First-principles data

| compound | symmetry | system | method | remark | result |
|---|---|---|---|---|---|
| Ag1 Cs1 F6 Pb1 | P312 | lead-site gallium (GaPb), 16.7% Ga doping | DFT-PBEsol | doubtful: the moment doesn't fit the electron count, so bands are partly filled on this k-mesh | net spin magnetic moment per cell 0.761 Bohr magnetons; largest local magnetic moment (spin contribution) 0.193 Bohr magnetons |
| Pt1 S5 Se3 Sn3 | Pm | sulfur-site nitrogen (NS) (site 1 of 5), site fraction 1/10 | optB88-vdW | - | net spin magnetic moment per cell 0.953 Bohr magnetons; largest local magnetic moment (spin contribution) 0.476 Bohr magnetons |
| Cd1 Ge1 O4 Zn1 | Cm | neutral fluorine in an interstitial position (Fᵢ), supercell of 28 atoms | DFT (LDA) | doubtful | net spin magnetic moment per cell 0.000 Bohr magnetons; largest local magnetic moment (spin contribution) 0.000 Bohr magnetons |
| As1 Ga3 Sb2 | Pmm2 | neutral antimony-site vacancy (VSb) (site 2 of 3), supercell of 24 atoms | r2SCAN+rVV10 | doubtful: the moment doesn't fit the electron count, so bands are partly filled on this k-mesh | net spin magnetic moment per cell 0.746 Bohr magnetons; largest local magnetic moment (spin contribution) 0.085 Bohr magnetons |
| Fe6PdNi5 | Cmmm | neutral Fe vacancy (next to 4 Fe, 6 Ni and 2 Pd), 36-atom cell | DFT (r2SCAN) | doubtful | net spin magnetic moment per cell 61 Bohr magnetons |
| Ag1 Cl7 Cs2 | C2/m | neutral chlorine-site vacancy (VCl) (4-fold site), supercell of 30 atoms | rev-vdW-DF2 | - | net spin magnetic moment per cell 0.991 Bohr magnetons; largest local magnetic moment (spin contribution) 0.125 Bohr magnetons |
| Co1 Mg2 Ru1 Sb2 | C2/c | neutral ruthenium-on-antimony antisite defect (RuSb), supercell of 24 atoms | hybrid DFT (HSE06) | doubtful: the cells may be in different spin or electronic states, so their differences needn't come from the stated change | net spin magnetic moment per cell 7.924 Bohr magnetons; largest local magnetic moment (spin contribution) 1.861 Bohr magnetons |
| MgFe₂O₄ (magnesium ferrite) | P2/m | iron-site ruthenium (RuFe), site fraction 1/8 | WC | - | net spin magnetic moment per cell 2 Bohr magnetons; largest local magnetic moment (spin contribution) 3.568 Bohr magnetons |
| As3 Ga5 In1 Sb3 | Pmm2 | neutral antimony-site vacancy (VSb) (site 3 of 3), supercell of 24 atoms | DFT (LDA) | doubtful | net spin magnetic moment per cell 0.002 Bohr magnetons; largest local magnetic moment (spin contribution) 0.000 Bohr magnetons |
| As2 In7 Sb5 | P1 | neutral native antimony interstitial (Sbᵢ), supercell of 42 atoms | DFT (r2SCAN) | doubtful: the moment doesn't fit the electron count, so bands are partly filled on this k-mesh | net spin magnetic moment per cell 0.750 Bohr magnetons; largest local magnetic moment (spin contribution) 0.179 Bohr magnetons |
| BaVO3Cl | Pnma | Se substituting for Cl, 1 in 8 | r2SCAN+rVV10 | - | net spin magnetic moment per cell 1 Bohr magnetons; largest local magnetic moment (spin contribution) 0.705 Bohr magnetons |
| Ca2 Mn1 O6 Sb1 | C2/m | neutral antimony-site vacancy (VSb), supercell of 40 atoms | AM05 | not the ground state | net spin magnetic moment per cell 11 Bohr magnetons; largest local magnetic moment (spin contribution) 2.602 Bohr magnetons |
| Br6 Cs2 Mn1 Sr1 | P3̄m1 | neutral native manganese interstitial (Mnᵢ), supercell of 30 atoms | r2SCAN+rVV10 | - | net spin magnetic moment per cell 18 Bohr magnetons; largest local magnetic moment (spin contribution) 4.602 Bohr magnetons |
| Ga1 In3 O6 | R3̄ | gallium-site magnesium (MgGa) (site 1 of 2), site fraction 1/4 | r2SCAN-L | - | net spin magnetic moment per cell 1 Bohr magnetons; largest local magnetic moment (spin contribution) 0.052 Bohr magnetons |
| Ca₃SiO₅ (C3S) | P6₃mc | neutral silicon-site vacancy (VSi), supercell of 36 atoms | hybrid DFT (HSE06) | doubtful: two programs disagree under PBEsol | net spin magnetic moment per cell 4 Bohr magnetons |
| Co1 K5 O2 Po1 | P4/mmm | polonium-site tellurium (TePo), site fraction 1/4 | DFT-PBEsol | - | net spin magnetic moment per cell 8 Bohr magnetons; largest local magnetic moment (spin contribution) 1.639 Bohr magnetons |